Calculated properties

MACE-MPA-0 (machine-learned potential) predicts that CoVO4 [Cmmm] (-1% biaxial strain in the (100) plane) has an energy relative to the unstrained cell of 1.826 meV/atom and a mean in-plane stress, positive in tension of -2.841 GPa.
r2SCAN gives Sn₂Ge₅Pb [#160] a volume of 28.0 Å³/atom.
PBE predicts that VNbO₄ [#65] (+1% biaxial strain in the (010) plane) has a density of states within about 0.2 eV of the Fermi level of 0.577 states/eV per atom, a spin polarisation near the Fermi level of 84.23 % and a largest spin moment on one atom of 1.537 μB.
PBE predicts that ordered In₀.₅Ga₀.₅AlO₃ [#146] (+1.6% uniaxial strain along [0001]) has a volume of 10.2 Å³/atom.
PBEsol gives a free-standing 2D crystal of MoVS₄ a lattice constant a of 3.137 Å, a lattice constant b of 5.445 Å, a mean distance to the nearest neighbour of 2.344 Å and a height between the outermost atoms of 3.055 Å.
PBEsol predicts that rutile GeO₂ has a lowest optical phonon at the zone centre (negative if imaginary) of 147.9 cm⁻¹.
PET-OMat-S (machine-learned potential) gives Sr₂TiNbO₆ [#123] a shear modulus (Hill average) of 91.10 GPa, a Young's modulus (Hill average) of 231.4 GPa, an elastic constant C11 of 323.3 GPa, an elastic constant C12 of 90.66 GPa, an elastic constant C13 of 92.11 GPa and an elastic constant C33 of 313.9 GPa.
PBEsol gives TiZr₂TaSi₄ [#25] a formation energy of -0.56 eV/atom.